DFT results

PBEsol on HSE06 geometries gives the N_O–Ga_Zr pair in monoclinic ZrO2 (charge -1, spin 1/2, on the O site with 3 Zr at a mean 2.09 Å, about C1 symmetry, nucleus: N with 1 Ga at 1.98 Å and 2 Zr at 2.20 to 2.21 Å, part of the defect and with the most spin) (remark: this charge is never the stable one) a ¹⁴N isotropic hyperfine coupling constant of 17.5 MHz, a ¹⁴N anisotropic hyperfine constant b (A∥ = a + 2b) of 34.9 MHz, a ¹⁴N nuclear quadrupole coupling constant of 5.41 MHz and a N↑ − N↓ in the atom's Voronoi cell of 0.823 electrons.
BEEF-vdW on rev-vdW-DF2 geometries predicts that an ordered monolayer of the amine C6H7N (R-NH2 → RNH2*, R = phenyl) on clean Ru(10-10) single-crystal surface (4.36 molecules/nm², 2 per cell) (remark: this kind of calculation missed its lab check; such changes were mostly too negative) has a work-function modification Δϕ due to the coating of -2.10 eV.
rev-vdW-DF2 gives the reaction CHCHCHCHCH* + O* → CHCHCCHCH* + OH* on Ir(100) (remark: a lower path, on which other bonds change too, may exist) a d_TS(C-H), breaking bond of 1.32 angstrom, a H-O bond length in the transition state (forming bond) of 1.35 angstrom, a transition-state imaginary-mode wavenumber with immobile slab atoms, sign dropped of 1432 cm⁻¹, a Bader charge on the adsorbate in the transition state (net) of -1.14 e and a ZPE difference between transition state and initial state of -0.13 eV.
r2SCAN+rVV10 predicts that a 5-atom nickel cluster supported on clean CoSi2(111) with Si-Co-Si trilayer termination (minimum-energy surface-parallel geometry) (remark: the flat form isn't level) has a smallest Ni-Ni separation within the cluster of 2.43 angstrom, a shortest adsorbate–Si(surface) distance of 2.23 angstrom, a cluster charge by Bader (QTAIM) partitioning of -1.12 e, a net spin magnetization of the cluster by Hirshfeld partitioning of 1.3 μ_B and a cluster adhesion energy referenced to the unrelaxed gas-phase cluster in its supported shape (positive means bound) of 17.95 eV.
r2SCAN predicts that (110) cleavage of cubic SrF2 [Fm-3m] (C1 (fluorite) structure, split between adjacent atomic planes spaced 2.05 Å, Sr and F in the top layer of each half) has a traction at a rigid opening displacement of 1.05 Å of 7.36 GPa, a traction at a rigid opening displacement of 1.4 Å of 5.07 GPa, a traction at a rigid opening displacement of 1.9 Å of 2.78 GPa, a traction at a rigid opening displacement of 2.6 Å of 1.09 GPa and a traction at a rigid opening displacement of 3.6 Å of 0.30 GPa.
LDA predicts that a bilayer of ZrSSe (S-Zr-Se from the bottom) on ZrSSe (Se-Zr-S from the bottom) in AcB CbA stacking (bottom-up stacking notation, uppercase anions) (remark: not checked against measurements) has a VB edge position relative to E_vac on the upper side of -5.912 eV and a CBM energy referenced to the top-surface vacuum level of -5.665 eV.
LAK on r2SCAN geometries predicts that an O atom (bonded to 3 In and 1 Zn; 3.14 Å from the defect) at an O vacancy holding one H (charge -1; as H on metal; the missing O was bonded to 2 In and 1 Zn; nearest metals In at 1.5 Å, In at 1.8 Å, Zn at 2.1 Å, Ga at 3.3 Å and Zn at 3.5 Å) in amorphous InGaZnO4 with a low mass density of 5.24 g cm⁻³ (remark: such values missed their lab check; a learned potential made the glass; it may ionize in a larger cell; metals trap two of the electrons, and in HSE06 such forms are almost never as stable as charge +1) has a ¹⁷O quadrupolar coupling constant C_Q of 2.21 MHz.
harmonic transition-state theory on RPBE//rev-vdW-DF2 predicts that the reaction AlH3(N(CH3)3)* → AlH3* + N(CH3)3* on Al-terminated Al3Ta(110) precovered with 7.2 Br per nm² (1.4 nm² cell) (remark: the layer has a lower arrangement that the search missed; the surface itself rearranges; may include a further rebuilding of the surface; the saddle is mainly another motion than the bond's breaking; may be too fast, as any rise to the separated fragments isn't counted) has a base-10 logarithm of the reaction probability per incident gas molecule at 300 °C, if not blocked by the layer of -11.0.